Formula & Functional & Memory window ΔVth [V] & log10 of the retention time in seconds & log10 of the erase time in seconds \\
\hline
fourfold vacancy beside Si and Zr in HfO2, 3.5 nm on 3.2 nm of SiO2 & VASP (PBEsol, Makov-Payne) & 4.18 & 7.74 & -0.447 \\